First-principles data

DFT (r2SCAN) predicts that monoclinic SnGaAu3 (C2/m) has an interband ε2 at 0.5 eV of 124, an interband ε2 at 0.75 eV of 90, an interband ε2 at 1 eV of 68, an interband ε2 at 1.25 eV of 45, an interband ε2 at 1.5 eV of 33 and an interband ε2 at 2 eV of 20.

r2SCAN+U shifted to the HSE06 gap gives Ba2Co9O14 (R-3) a lowest photon energy with direct absorption coefficient α_dir ≥ 1 μm⁻¹ of 3.34 eV, a computed optical absorption onset relative to Eg of 0.11 eV, a lowest photon energy with direct absorption coefficient α_dir ≥ 10 μm⁻¹ of 3.45 eV, an α_direct at λ = 589 nm of 0.00 per μm and an ideal solar conversion efficiency of a 0.5 micron thick PV cell without phonon-assisted absorption of 2.0 %.

DFT (r2SCAN) gives TiP-type HfAs a ρ × λ (worst axis) of 40.9 ×10⁻¹⁶ Ω m².

r2SCAN+U predicts that rhombohedral RuFeMg2O6 (R3) has an n-type DOS effective mass of 3.1 m0, a Nc at 300 K of 1.4e+20 cm^-3, a gap to the next-higher conduction band in the same spin channel of 0.23 eV, an energy offset to the CBM of the other spin channel of 0.84 eV, a hole eff. mass of 3.3 m0 and a valence-band density-of-states effective mass of 6.6 m0.

DFT (r2SCAN) predicts that tetragonal Cu9PdRh2 (P4/mmm) has an absorption cross section per particle volume (C_abs/V) for a small sphere immersed in water, 400 to 700 nm of 17 μm²/μm³ and an absorption cross section per particle volume (C_abs/V) for a small sphere immersed in water, 700 to 1350 nm of 4.7 μm²/μm³.

DFT (r2SCAN) gives Sc2CoAuC (P4/mmm) a reflectance dip wavelength of 690 nm and a reflectance at the dip of 41 %.

r2SCAN+rVV10 gives hexagonal AuRb3Po (P63/m) a 4p orbital population per Rb atom (occupied states) of 6.0, an occupied Rb 4p band center relative to the Fermi level of -13.22 eV, a 5d orbital population per Au atom (occupied states) of 9.8, an occupied Au 5d band center relative to the Fermi level of -4.26 eV, a 6p orbital population per Po atom (occupied states) of 5.3 and an occupied Po 6p band center relative to the Fermi level of -2.53 eV.

DFT (r2SCAN) gives TbRh2Si2 (I4/mmm) a mean Tb Bader volume of 16.0 Å3, a mean Rh Bader volume of 18.6 Å3 and a mean Si Bader volume of 14.0 Å3.